Calculated properties

Q: What does RPBE//r2SCAN+rVV10 give for the etch step (*N)2(*NH)Ge(NH2) + HCl(g) → (*N)2(*NH)GeCl + NH3(g) (HCl replacing NH2; Ge in place of the reacting Si atom) on β-Si3N4(0001) with NH2 and NH coverages of 6.0 and 6.0 nm⁻² (1.50 nm² cell) (remark: r2SCAN+rVV10 missed its lab check on barriers; a higher saddle may lie on the way; a proton is already shared or passed in the adsorbed state; the saddle covers only a later part of the step)?
A: The barrier height above the first point on the reaction path is 1.30 eV and the effective barrier (largest energy rise from an earlier to a later state along the pathway, including desorption) is 1.30 eV.

Task: estimate the HSE06 ΔSCF on r2SCAN geometries result for a complex of interstitial carbon and vanadium on the silicon site in 4H-carborundum (4H polytype, charge +3, on the Si site with 4 C at 1.88 to 1.89 Å, atom: Si with 4 C at 1.83 to 2.31 Å and 1 V at 2.55 Å, 2.6 Å from the defect) (remark: such values missed their lab check; the frozen core may make Si's shifts 10 to 20% too large).
Answer: ΔE_B(Si 2p) relative to the same site in the perfect lattice 2.04 eV and Si 2p core-level binding energy shift relative to the average over Si sites in the perfect crystal 2.06 eV

Q: What does HSE give for a complex of lithium on the gallium site and iron on the gallium site in wurtzite gallium(III) nitride (No. 186) (charge +1, spin 3, about Cs symmetry, nucleus: N with 3 Ga at 1.95 to 1.96 Å and 1 Li at 2.20 Å, 3.85 Å from the atom with the most spin, mean of 2 alike) (remark: may be spin-contaminated)?
A: The smallest-magnitude principal value of the ¹⁴N hyperfine tensor is -1.75 MHz, the intermediate-magnitude principal value of the ¹⁴N hyperfine tensor is -1.79 MHz, the largest-magnitude principal value of the ¹⁴N hyperfine tensor is 15.9 MHz and the part of the ¹⁴N hyperfine constant a_iso due to core-electron spin polarization is -5.98 MHz.

Q: What does HISS give for P on Si's site with added H near the interface of nitrided SiO2 on 4H-SiC(11-20) (2.2 Å into the 4H-SiC from interface 1) (remark: one site in one model; a metastable level in HSE06; its depth differs with its charge; the same calculation in HSE06 missed its lab check)?
A: The thermodynamic charge-state transition energy (+2/+1) measured from the valence band top of 4H-SiC is 2.99 eV and the thermodynamic charge-state transition energy (+1/0) measured from the valence band top of 4H-SiC is 2.12 eV.

Q: What does r²SCAN give for WC (tungsten monocarbide) (No. 187) (WC-type structure, in biaxial tension in (10-10), equal strains in the plane, free along its normal) (remark: past the first instability in r2SCAN)?
A: The dilatation (V − V_0)/V_0 at ε_biaxial = 12% is 18.8 %, the dilatation (V − V_0)/V_0 at ε_biaxial = 14% is 22.0 %, the dilatation (V − V_0)/V_0 at ε_biaxial = 16% is 25.1 %, the dilatation (V − V_0)/V_0 at ε_biaxial = 17% is 26.6 % and the dilatation (V − V_0)/V_0 at ε_biaxial = 18% is 27.4 %.

Task: estimate the ωB97M-V/C-PCM//B3LYP-D4 result for the aqueous cleavage of the Sc-N bond of ScCl2(H2O)-NHSc(OH)2(H2O) (a cluster model of ScN) by H2O2 (keeping its O-O bond) (3 further explicit waters, etchant at 1 mol/L, a path on which the metal first binds the new group) (remark: this method missed its lab check; no saddle was found, so a constrained structure stands in for it; includes the metal's uptake of water; the metal may hold too few waters; forms with a further bridge, which can be much lower, were left out).
Answer: Gibbs free energy of TS3 (Sc-N bond cleavage) relative to the separated reactants at 25 °C -78.4 kJ/mol

Q: What does optB88-vdW on rev-vdW-DF2 geometries give for an ordered monolayer of the amine C12H27N (R-NH2 → RNH2*, R = dodecyl) on unmodified platinum (111) (5 molecules per nm², 1 per cell) (remark: not checked against measurements)?
A: The energy of reaction per attached molecule starting from the unfunctionalised substrate and the gas (negative if downhill) is -2.22 eV.

Task: estimate the r2SCAN-D4/SMD//B3LYP-D4 result for the aqueous reaction of water with the SiGe model cluster Ge(SiH3)(OH)2-SiH3 that breaks the Ge–Si bond (6 further explicit waters, in pure water, direct path with no adduct) (remark: this method missed its lab check; in ωB97M-V/SMD it lies below a neighboring minimum, so is no barrier from that side).
Answer: Gibbs energy ΔG at 25 °C of transition state 2 (2 hydrogen transfers) referenced to infinitely separated reactants 120.5 kJ/mol

Q: What does r2SCAN molecular dynamics give for one impact of a neutral 35 eV Ar atom on bare a-InGaZnO4 (incident along the normal, on a line that passes 0.86 Å from O 2.0 Å below the top and 1.02 Å from Zn 2.0 Å below the top, slab at 0 K, depths below the host's highest atom, negative above it) (remark: one trajectory, not a mean; a learned potential made the glass)?
A: The substrate kinetic energy E_k at 274.9 fs is 11.74 eV.

Task: estimate the GGA-PBEsol result for SnO2 (stannic oxide) (No. 136) (rutile-type structure, in shear on (110) along [001], other stresses relaxed).
Answer: true shear stress at a shear strain of 1.4% 1.25 GPa, true shear stress at a shear strain of 3.5% 3.12 GPa, true shear stress at a shear strain of 7% 6.18 GPa, true shear stress at a shear strain of 10.5% 9.13 GPa, true shear stress at a shear strain of 14% 11.9 GPa and true shear stress at a shear strain of 17.5% 14.3 GPa

Task: estimate the r²SCAN result for an O atom (bonded to 2 In and 2 Zn; 3.70 Å from the defect) at an O vacancy (charge +2; the missing O was bonded to 3 In; nearest metals In at 1.9 Å, In at 2.2 Å, In at 2.5 Å, In at 3.0 Å and In at 3.2 Å) in amorphous In-Zn mixed oxide with a molar In-to-Zn ratio of 2:1 (remark: such values missed their lab check; a learned potential made the glass).
Answer: ¹⁷O QCC (C_Q) -3.01 MHz and electric-field-gradient (EFG) asymmetry η 0.16

Q: What does optB88-vdW on rev-vdW-DF2 geometries give for an ordered monolayer of the carboxylic acid C12H25NO2 (R-COOH → RCOO* + ½ H2, R = 11-aminoundecyl) on unmodified nickel (111) (3.85 molecules per nm², 1 per cell) (remark: not checked against measurements; noisy by about 0.05 eV)?
A: The work function of the bare surface is 5.39 eV.

Q: What does r2SCAN+rVV10 give for the reaction O-La(iPrCp)2* + O3 → O-La(iPrCp)(iPrCpO3)* (oxidant's insertion; following O-H* + La(iPrCp)3 → O-La(iPrCp)2* + iPrCpH; the grafted La is bonded to two O and two OH of the surface) on hydroxylated (101) surface of α-cristobalite SiO2, 4.9 OH nm⁻², all single silanols (1.63 nm² cell) (remark: not checked against measurements; other bonds change too; the reference surface relaxed to a lower form)?
A: The reaction energy ΔE, separated reactants → product is -2.54 eV.

Q: What does r2SCAN+rVV10 give for the reaction O(surface) + F2(g) → 2 F(surface) + 1/2 O2(g) on reconstructed fluorinated β-Ga2O3(010) with terminal and bridging F, after replacing 2.2 O per nm² by 2 F each (1.37 nm² cell) (remark: not checked against measurements; a rebuilt layer, which a real surface needn't reach)?
A: The cumulative average reaction energy up to this coverage, starting from zero is -4.08 eV.

Task: estimate the rev-vdW-DF2//r2SCAN+rVV10 result for the etch step *Ti + *OH + HCl(g) → *Ti-Cl + H2O(g) (HCl turning OH into H2O) on hydroxylated anatase TiO2(001), with 4.7 terminal OH per nm² (1.28 nm² cell) (remark: not checked against measurements; a better way to the gas may need less).
Answer: overall activation energy with desorption included, taken as the largest climb from any state to a later one 1.63 eV

Task: estimate the LDA result for zinc blende GaN with Sr on 8.33% of the cation sites and Si on 8.33% of the cation sites (stress-free, one quasi-random Ga40Sr4Si4N48 cell) (remark: not checked against measurements).
Answer: energy referenced to the wurtzite polymorph -6.3 meV per formula unit

Task: estimate the r2SCAN+rVV10 result for the reaction O-AlEt2* + H2O → O-AlEt(OH)* + C2H6 (co-reactant's ligand exchange; following O-H* + AlEt3 → O-AlEt2* + C2H6; the grafted Al is bonded to one O and one OH of the surface) on (-111) surface of monoclinic HfO2, hydroxylated with 2.3 terminal and 2.3 bridging OH per nm² (1.31 nm² cell) (remark: this method missed its lab check on barriers; a higher saddle may lie on the way; the barrier may be largely the molecule's release from another site).
Answer: energy barrier relative to the adsorbed reactants 1.04 eV, transition state energy E_TS referenced to the non-interacting reactants -0.40 eV and E_a,rev (from adsorbed products) 2.23 eV

Task: estimate the result of a mean-field microkinetic model on RPBE//rev-vdW-DF2 (worse than guessing on published processes) for thermal atomic layer deposition of Mo on Mo(110) using Mo((CH3)3CN)2Cl2 followed by Al(CH3)3 (doses: 10 Pa for 2 s then 100 Pa for 10 s, with 5 s purges) (remark: this model missed its lab check; the model has no sink for the precursor's carbon, so any that stays limits growth; saturation is unsure, as dense layers rebuild the surface; no growth of Mo, with solid C favoured; that may be false, as this functional puts deposition too far uphill).
Answer: net Mo gain per ALD cycle at a substrate temperature of 100 °C 0.00 atoms/nm², net Mo gain per ALD cycle at a substrate temperature of 200 °C 0.00 atoms/nm², net Mo gain per ALD cycle at a substrate temperature of 300 °C 0.00 atoms/nm² and net Mo gain per ALD cycle at a substrate temperature of 400 °C 0.00 atoms/nm²

Task: estimate the PBEsol ΔSCF on r2SCAN+rVV10 geometries result for a C atom (bonded to H, O and C, and to O of the surface) of intact adsorbed butanal on hydroxylated monoclinic ZrO2(-111) surface (4.5 bridging OH/nm²) (coverage 0.75 per nm²) (remark: its lab check passed, but had no case like this; a bond of the surface opens).
Answer: C 1s BE (vs. E_vac of the adsorbate-free surface, one-point calibration to experiment) 292.26 eV

Q: What does ωB97M-V//r2SCAN+rVV10 give for the reaction Zn(acac)* + F* + Hacac(g) → Zn(acac)2* + HF(g) at a top Zn atom (originally bonded to 5 F) on (101) surface of ZnF2 (1.32 nm² cell) (remark: not checked against measurements; a state may be metastable)?
A: The reaction energy of the ligand's uptake is -0.29 eV.

Task: estimate the r²SCAN result for an O atom (bonded to 1 In and 2 Zn; 2.98 Å from the defect) at an O vacancy (charge +2; the missing O was bonded to 2 In and 2 Zn; nearest metals In at 2.4 Å, In at 2.7 Å, Zn at 2.7 Å, Zn at 2.7 Å and Zn at 2.7 Å) in amorphous In-Zn mixed oxide with a molar In-to-Zn ratio of 1:1 (remark: not checked against measurements; a learned potential made the glass; without the cell's charged background, about 0.2 eV higher per unit of positive charge; with the core hole its sign may differ).
Answer: initial-state ΔBE(O 1s) vs. the O mean in the defect-free film 0.34 eV and initial-state O 1s core-level shift (CLS) from the same atom's binding energy in the pristine structure 0.26 eV

Task: estimate the r2SCAN+rVV10//rev-vdW-DF2 result for Rh(C2H4)2(acac) adsorbed on Rh(111) precovered with 10.2 H per nm² (1.57 nm² cell, acac: acetylacetonate) (remark: the same calculation in rev-vdW-DF2 missed its lab check on clean surfaces; the slab's lower magnetic state isn't used).
Answer: binding energy to the surface (negative if bound) -2.75 eV

Task: estimate the HSE06 ΔSCF on r2SCAN+rVV10 geometries result for a C atom (bonded to 3 H and C; one of 2 alike) of intact adsorbed acetylacetone (enol) on fluorinated wurtzite ZnO(10-10) (F coverage 11.9 nm⁻²) (coverage 0.75 per nm²) (remark: its lab check passed, but had no case like this; the surface is metastable, as it has a lower form; at best metastable, as a reacted form is lower; a bond of the surface opens).
Answer: C 1s BE (vs. E_vac of the adsorbate-free surface, one-point calibration to experiment) 291.64 eV

Q: What does HSE06 + transition-state theory with r2SCAN prefactors give for amorphous indium magnesium oxide (In:Mg = 5:1 in atomic ratio) with interstitial hydrogen (mean over sites) (remark: a learned potential made the glass; not checked against measurements)?
A: The log10 k_hop(100 °C) in s⁻¹, minimum-E_a H⁺ transfer to a neighbouring O, defect charge +1 is 5.8 and the log10 k_hop(250 °C) in s⁻¹, minimum-E_a H⁺ transfer to a neighbouring O, defect charge +1 is 7.8.

Task: estimate the r²SCAN result for an O atom (neighbours Ga at 1.84 Å (which has 4 O), In at 2.12 Å (5 O), In at 2.21 Å (6 O); 2.47 Å from the defect) at an O vacancy (charge 0; the missing O was bonded to 2 In and 2 Ga; nearest metals Ga at 1.7 Å, Ga at 1.8 Å, In at 2.0 Å, In at 2.4 Å and In at 3.5 Å) in amorphous oxide with a metal composition of In:Ga:Zn = 3:2:1 (remark: such values missed their lab check; a learned potential made the glass; includes a lasting rearrangement of the glass).
Answer: ¹⁷O QCC (C_Q) 4.23 MHz and electric-field-gradient (EFG) asymmetry η 0.13

Task: estimate the harmonic transition-state theory on optB88-vdW//rev-vdW-DF2 result for the elementary step SiH2Cl2* → SiHCl2* + H* on tetragonal WSi2(112) (Si termination) with CO pre-adsorbed at 9.6 per nm² (1.24 nm² cell) (remark: the same calculation in rev-vdW-DF2 missed its lab check on clean surfaces' barriers; the surface itself rearranges; the layer rearranges into a lower form than its reference; the layer has a lower arrangement that the search missed; counts from the reactant's rearranged layer; the top may be too high, as its layer is in a higher form than the reactant's; the search may have missed a lower arrangement of the layer; may include a further rebuilding of the surface; the layer is metastable; only an estimate, as no saddle converged).
Answer: log10 k_fwd (s⁻¹) at 200 °C -10.3, log10 k_fwd (s⁻¹) at 300 °C -6.5 and log10 k_fwd (s⁻¹) at 400 °C -3.9

Q: What does HSE give for hafnium on the germanium site in α-quartz germanium oxide (No. 152) (charge +1, spin 1/2, about C1 symmetry, nucleus: O with 2 Ge at 1.75 Å, 2.91 Å from the atom with the most spin)?
A: The p-orbital spin population in the atom's PAW sphere is 0.017 electrons.

Task: estimate the HSE result for V_Ge near the GeO2/Ge(001) interface (0.9 Å into the Ge from interface 1, at a site bonded to 2 Ge + 2 O) (remark: one site in one model; one charge is only metastable; the defect moves or rebonds away from this site; includes a wider rearrangement of the stack; the carrier is trapped on other atoms nearby; not converged with the cell's size; this method missed its lab check; includes rebonding).
Answer: ε_vert(-1→0) − E_V(Ge) -0.36 eV, Franck-Condon shift in the final state of the -1 → 0 charge transition 1.41 eV and mass-weighted displacement ΔQ between charge states 0 and -1 18.8 amu^½ Å

Task: estimate the r²SCAN result for B diffusion along the coincidence interface of Ru(0001) with β-Si3N4(0001) (matched at 25:3 surface cells, rotated by 30°, Si3N4 strained by 2.6% and 2.6%) (remark: this method missed its lab check; an idealized interface).
Answer: boron interstitial migration energy in the [2-1-10] direction 1.91 eV and boron interstitial migration energy in the [01-10] direction 1.91 eV

Q: What does HISS give for a complex of platinum at a substitutional site and arsenic at a substitutional site in diamond cubic elemental silicon (net spin 0 μB at charge +1 and 1 μB at charge 0) (remark: such values missed their lab check)?
A: The photoluminescence linewidth at 0 K for recombination of a conduction-band electron with the defect in charge state +1 is 0.12 eV and the FWHM at 0 K of the luminescence from hole capture by a centre of charge 0 is 0.13 eV.

Task: estimate the HSE06 ΔSCF on r2SCAN geometries result for the metal atom (of those within 4 Å) whose 1s level changes most at interstitial H (charge +1) in amorphous In-Ga-Zn oxide (In:Ga:Zn = 5:1:6) (remark: not checked against measurements; a learned potential made the glass; without the cell's charged background, about 0.2 eV higher per unit of positive charge; some sites aren't minima in HSE06; some sites include a lasting rearrangement of the glass).
Answer: mean Zn 2p core-level binding-energy shift over 17 Zn sites (relative to the Zn mean in the defect-free film) 0.14 eV, lowest shift in Zn 2p core-electron binding energy (ΔCEBE) among 17 zinc sites, measured from the zinc mean in the defect-free film -0.58 eV and highest Zn 2p core-level shift among 17 Zn sites, relative to the mean Zn 2p binding energy of the defect-free film 0.66 eV

Task: estimate the G0W0@r2SCAN + r2SCAN relaxation energies result for tantalum at an interstitial site in hexagonal lanthanum(III) oxide (remark: a lower state may be missing; spin-orbit coupling matters here, and is left out; less sure for a partly filled d or f shell; r2SCAN misplaces the host's 4f levels; the host's gap may be too narrow; not converged with the cell's size; not checked against measurements).
Answer: (0/-1) charge transition level above the VBM 4.73 eV